DFT results

According to PBEsol, a V(Ti)^{×} center in WTiB2 in Amm2 (28-atom cell) has a density of electronic states g(E) within roughly 0.4 eV on either side of the Fermi level of 0.304 states/eV per atom. At the optB88-vdW level, TcTl2FCl5 in I4mm shows a calculated energy gap of 0.00 eV. According to PBEsol, the (110) surface of ScPdAuZn in F-43m (13.5 Å film) has a specific surface energy of 1.29 J/m^2. According to HSE06, the (10-10) surface plane of PtY3Mg3Si2 in P-62m (12.4 Å film) has a calculated energy gap of 0.00 eV. At the HSE06 level, a V(Sb)^{×} center (site 1 of 6) in Ga7InAs2Sb6 in P1 (32-atom cell, from the pure elements) (remark: doubtful: it includes the strain energy of another functional's geometry) shows a defect formation enthalpy ΔHf of 3.21 eV. According to PBEsol, an Al(Pt) center in Cr3Si-type PtMo3 (1 in 8) has a density of electronic states g(E) within roughly 0.4 eV on either side of the Fermi level of 0.914 states/eV per atom. At the HSE06 level, the (100) surface of Ga3Al2P5 in C2 (8.6 Å film) shows a conduction band minimum below the vacuum level of 3.31 eV. At the TM level, Mn2IrPtSn2 in P-4m2 (remark: doubtful) shows a ΔH_mix relative to MnPtSn (F-43m) and MnIrSn (F-43m) of 4.888 meV per atom. According to MACE-MPA-0+D3(BJ) (machine-learned potential), a sheet of SnGeBi4Te8 in Cm (2 layers) has a cleavage energy Ecl of 0.47 J/m^2. At the PBEsol level, the (101) surface plane of In5Ti4Sc in P4/mmm (11.9 Å film) (remark: doubtful) shows a total magnetic moment per atom of 0.11 μB per atom. At the SG4 level, a Zr(Cu)^{×} center in CuZr2As4 in P-4m2 (28-atom cell, from the pure elements) (remark: doubtful: it includes the strain energy of another functional's geometry) shows a defect formation enthalpy ΔHf of 0.36 eV. At the r2SCAN+SOC level, the (10-10) surface plane of TaCaN2 in R-3m (5.4 Å film) shows a work function of 3.74 eV. According to r2SCAN, a W(Sc) center (next to 3 As, 2 S and 1 Sb) in Sc6SbAs3S2 in P-1 (1 in 18) has a cell length a of 3.885 Å, a cell length b of 7.781 Å, a c-axis length of 8.568 Å and an atomic volume change ΔΩ/Ω0 of 0.055 %. According to HSE06, Pb2Cd2RbCs3 in Pm has a calculated widest band gap in the vicinity of the Fermi level of 0.508 eV and a calculated energy of the lowest unoccupied state relative to the highest occupied state of 0.508 eV. At the PBEsol level, a v(V)^{×} center (next to 1 Co and 13 V) in CoV8 in I4/mmm (27-atom cell) shows a density of electronic states g(E) within roughly 0.4 eV on either side of the Fermi level of 1.180 states/eV per atom. According to PET-MAD-S 1.6 (machine-learned potential), PdMgSr in Pnma has a G_VRH of 21.02 GPa, a Young's modulus (Voigt–Reuss–Hill average) of 54.21 GPa, a Voigt-Reuss-Hill Poisson ratio ν_VRH of 0.290, a longitudinal sound velocity vl (polycrystalline) of 3.831 km s⁻¹, a polycrystalline shear wave velocity of 2.085 km s⁻¹ and a θD from the mean sound velocity of 236.8 K.